When Cl6 K1 Li1 Ru1 in P-31c is calculated with r2SCAN+rVV10, the magnetic Curie temperature is 12 K, the mean-field critical temperature is 16 K, the paramagnetic Curie temperature θ<sub>p</sub> is 16 K, the energy width of the spin-wave spectrum is 6.0 meV, the spin wave stiffness D is 27 meV Å² and the exchange stiffness constant is 0.10 pJ/m.